We ran DFT (PBEsol) on TaNbRuCo3 in R3m (+2.4% biaxial strain in the (11-20) plane) (remark: doubtful) and found that its magnetic moment is 0.20 μB/atom.

When Hg$_3$Zn$_3$S$_2$Se$_4$ in P3m1 is calculated with TASK, the electron effective mass is 0.12 m_e.